Computed values

Compound & Symmetry & Theory & Result \\
\hline
BaAlSn & Pnma, #62 & r²SCAN & average QTAIM charge of Ba 1.20 e; average QTAIM charge of Al 0.45 e; average QTAIM charge of Sn -1.66 e \\
K₂CeUS₄ & P2/m, #10 & r²SCAN+rVV10 & average QTAIM charge of K 0.80 e; average QTAIM charge of Ce 1.84 e; average QTAIM charge of U 1.95 e; average QTAIM charge of S -1.35 e \\
CrSnTaO₆ & P3̄1c, #163 & r²SCAN+U & average QTAIM charge of Cr 1.97 e; average QTAIM charge of Sn 2.55 e; average QTAIM charge of Ta 3.01 e; average QTAIM charge of O -1.25 e \\
ICl₃ (iodine trichloride) & P1̄, #2 & r²SCAN+rVV10 & average QTAIM charge of I 1.17 e; average QTAIM charge of Cl -0.39 e \\
Sr3B2Se6 & C2/c & r²SCAN+rVV10 & average QTAIM charge of Sr 1.52 e; average QTAIM charge of B 0.87 e; average QTAIM charge of Se -1.05 e \\
BaSr₂ & I4/mmm, #139 & r²SCAN & average QTAIM charge of Ba 0.42 e; average QTAIM charge of Sr -0.21 e \\
Ti₂VAg & P4/mmm, #123 & r²SCAN & average QTAIM charge of Ti 0.82 e; average QTAIM charge of V -0.57 e; average QTAIM charge of Ag -1.08 e \\
Ca₄RuIr₂ & C2/m, #12 & r²SCAN & average QTAIM charge of Ca 1.28 e; average QTAIM charge of Ru -1.45 e; average QTAIM charge of Ir -1.84 e \\
Pb3Bi2O8 & C2/m & r²SCAN & average QTAIM charge of Pb 1.84 e; average QTAIM charge of Bi 1.96 e; average QTAIM charge of O -1.18 e \\
Ca₂Os₃B₅ & C2, #5 & r²SCAN & average QTAIM charge of Ca 1.42 e; average QTAIM charge of Os -0.50 e; average QTAIM charge of B -0.27 e \\
SrMgCuSi₂ & I4̄m2, #119 & r²SCAN & average QTAIM charge of Sr 1.35 e; average QTAIM charge of Mg 1.55 e; average QTAIM charge of Cu -0.33 e; average QTAIM charge of Si -1.28 e \\
SrLa5F17 & P1 & r²SCAN & average QTAIM charge of Sr 1.74 e; average QTAIM charge of La 2.40 e; average QTAIM charge of F -0.81 e \\
RhSnTe4 & C2/m & r²SCAN+rVV10 & average QTAIM charge of Rh -0.15 e; average QTAIM charge of Sn 0.78 e; average QTAIM charge of Te -0.16 e \\
Y₃Cu₄Ge₄ & Immm, #71 & r²SCAN & average QTAIM charge of Y 1.67 e; average QTAIM charge of Cu -0.25 e; average QTAIM charge of Ge -1.00 e \\
KSr2AcS4 & P2/m & r²SCAN+rVV10 & average QTAIM charge of K 0.78 e; average QTAIM charge of Sr 1.53 e; average QTAIM charge of Ac 2.06 e; average QTAIM charge of S -1.47 e \\
Mg₂PtAu & P4/mmm, #123 & r²SCAN & average QTAIM charge of Mg 1.62 e; average QTAIM charge of Pt -1.83 e; average QTAIM charge of Au -1.42 e \\
C₂₀H₁₄O₂S₂ & C2/c, #15 & r²SCAN+rVV10 & average QTAIM charge of C 0.04 e; average QTAIM charge of H 0.06 e; average QTAIM charge of O -1.18 e; average QTAIM charge of S 0.43 e \\
Cs₂UI₄Br₂ & P1̄, #2 & r²SCAN+U & average QTAIM charge of Cs 0.86 e; average QTAIM charge of U 2.12 e; average QTAIM charge of I -0.64 e; average QTAIM charge of Br -0.64 e \\
Er4PdGa12 & Im-3m & r²SCAN & average QTAIM charge of Er 1.47 e; average QTAIM charge of Pd -0.86 e; average QTAIM charge of Ga -0.42 e \\
Ti₃Ru₂Ag & P4/mmm, #123 & r²SCAN & average QTAIM charge of Ti 1.38 e; average QTAIM charge of Ru -1.57 e; average QTAIM charge of Ag -1.01 e \\
Mo₂NiPt₈ & C2/m, #12 & r²SCAN & average QTAIM charge of Mo 1.10 e; average QTAIM charge of Ni 0.50 e; average QTAIM charge of Pt -0.34 e \\
SrIn₃Ga₂ & Immm, #71 & r²SCAN & average QTAIM charge of Sr 1.32 e; average QTAIM charge of In -0.12 e; average QTAIM charge of Ga -0.48 e \\
Ba3MnMo2O9 & C2 & r²SCAN+U & average QTAIM charge of Ba 1.60 e; average QTAIM charge of Mn 1.57 e; average QTAIM charge of Mo 2.59 e; average QTAIM charge of O -1.28 e \\
YFe₂Co₉ & P4/mbm, #127 & r²SCAN & average QTAIM charge of Y 1.70 e; average QTAIM charge of Fe 0.31 e; average QTAIM charge of Co -0.26 e \\
RbInAl₂Cl₈ & R3̄, #148 & r²SCAN+rVV10 & average QTAIM charge of Rb 0.89 e; average QTAIM charge of In 0.85 e; average QTAIM charge of Al 2.46 e; average QTAIM charge of Cl -0.83 e \\
V₂CoRh₉ & P4/mmm, #123 & r²SCAN & average QTAIM charge of V 1.30 e; average QTAIM charge of Co 0.49 e; average QTAIM charge of Rh -0.34 e \\
CdPH & Ama2, #40 & r²SCAN & average QTAIM charge of Cd 0.69 e; average QTAIM charge of P -0.17 e; average QTAIM charge of H -0.51 e \\
Rb₂SrP₂O₇ & C2/c, #15 & r²SCAN & average QTAIM charge of Rb 0.88 e; average QTAIM charge of Sr 1.70 e; average QTAIM charge of P 3.85 e; average QTAIM charge of O -1.59 e \\
Mg₄SnSi & R3̄m, #166 & r²SCAN & average QTAIM charge of Mg 1.54 e; average QTAIM charge of Sn -3.04 e; average QTAIM charge of Si -3.11 e \\
CoAsO₂Cl & P2₁/m, #11 & r²SCAN+U & average QTAIM charge of Co 1.38 e; average QTAIM charge of As 1.79 e; average QTAIM charge of O -1.24 e; average QTAIM charge of Cl -0.69 e \\
NiSbP & P2₁/c, #14 & r²SCAN & average QTAIM charge of Ni -0.04 e; average QTAIM charge of Sb 0.40 e; average QTAIM charge of P -0.36 e \\
VW₂Al₈ & C2/m, #12 & r²SCAN & average QTAIM charge of V -0.05 e; average QTAIM charge of W -3.58 e; average QTAIM charge of Al 0.90 e \\